Simulation summary

- baddeleyite-type HfO2, Sc dopant on a Hf site complexed with an Y dopant on a Hf site (ScHf–YHf): hybrid DFT (HSE06) (0/2-) transition level above the valence band 1.16 eV, (0/2-) transition level below the conduction band 4.52 eV